Simulation summary

According to r²SCAN+rVV10//rev-vdW-DF2, SiH3 adsorbed on Ru(0001) precovered with 2.5 acac per nm² (1.59 nm² cell, acac: acetylacetonate) (remark: the same calculation in rev-vdW-DF2 missed its lab check on clean surfaces; the clean surface's cell may differ in width) has a change in adsorption energy from the clean surface (positive if weaker) of 0.48 eV.

At the r²SCAN+rVV10//rev-vdW-DF2 level, MoOCl3 on the (110) surface of molybdenum precovered with 23.2 boron atoms per nm² (lateral cell area: 1.12 nm²) (remark: the same calculation in rev-vdW-DF2 missed its lab check on clean surfaces; an adsorbed state may be short-lived; it may split as it lands) shows a change in adsorption energy from the clean surface (positive if weaker) of 2.32 eV.

According to RPBE//rev-vdW-DF2, atomic hydrogen adsorbed on rhodium (111) with silicon preadsorbed at 15.9 atoms/nm² (lateral cell area: 1.57 nm²) (remark: the same calculation in rev-vdW-DF2 missed its lab check on clean surfaces; the clean surface's cell may differ in width) has a change in adsorption energy from the clean surface (positive if weaker) of 0.46 eV.

According to RPBE//rev-vdW-DF2, IrH(PF3)4 on the (111) surface of iridium precovered with 5.0 phosphorus atoms per nm² (lateral cell area: 1.61 nm²) (remark: the same calculation in rev-vdW-DF2 missed its lab check on clean surfaces; an adsorbed state may be short-lived) has a change in adsorption energy from the clean surface (positive if weaker) of -0.08 eV.